Computed values

| compound | case | functional | remark | isotropic ¹H HFCC a_iso [MHz] | ¹H dipolar hyperfine coupling T (A∥ = a_iso + 2T) [MHz] | N↑ − N↓ in the atom's Voronoi cell [electrons] |
|---|---|---|---|---|---|---|
| h-boron nitride | Hᵢ center, at the measured lattice, charge 0, spin 1/2, about C3v symmetry, nucleus: H with 1 B at 1.37 Å, part of the defect and with the most spin | PBEsol on HSE06 geometries | this charge is never the stable one | 816 | 6.97 | 0.385 |